Calculated properties

SevenNet-0+D3(BJ) (machine-learned potential) run on In₅AlP₄As₂ in P3m1, trigonal, +1% isotropic strain within the (112̄0) plane finished: energy relative to the unstrained cell = 1.592 meV/atom, mean in-plane stress, positive in tension = 0.990 GPa
PET-MAD-S 1.6 (machine-learned potential) run on RuCu3Al6 in P3m1, +1.2% shear strain between [1-100] and [0001] finished: energy relative to the unstrained cell = 0.505 meV/atom, shear stress = 0.887 GPa
DFT-r2SCAN run on Ni₃In₄Sn in P4mm, tetragonal, [110] axis strained uniaxially by +1.5% finished: energy relative to the unstrained cell = 1.113 meV/atom, uniaxial stress, positive in tension = 1.179 GPa
MACE-MPA-0 (machine-learned potential) run on rutile SnO2 in P42/mnm, +3% biaxial strain in the (100) plane finished: energy relative to the unstrained cell = 17.09 meV/atom, mean in-plane stress, positive in tension = 7.199 GPa